Simulation summary

Compound, Space group, Method, Volume per atom [Å^3/atom]
FrInO2, "I-42d, #122", r²SCAN+rVV10, 21.4
Au4Ag4GaSn, "C2, #5", PET-MAD-S 1.6 (machine-learned potential), 18.0
CsKSiF2Br2Cl2, "F222, #22", HSE06, 29.1
K2NaCrH6, "Fm-3m, #225", r2SCAN, 13.3
Zr4Ru, "R-3m, #166", PET-OMAD-S (machine-learned potential), 19.8
Ta4W5, "I4/mmm, #139", r²SCAN+D3(BJ)-ATM, 16.6
Sr2Cu2Zn, Immm, r2SCAN, 24.7
MgCu2TiS4, "I-4, #82", PET-OMat-S+D3(BJ) (machine-learned potential), 19.1
Ti3VC2N2, "C2/m, #12", r2SCAN, 9.5
CsRbTe, P4/nmm, SevenNet-0 (machine-learned potential), 56.7
CsPdTe, "C2/m, #12", PBEsol, 34.5
Ca4Ag16BiSb3, "P-43m, #215", PBEsol, 20.4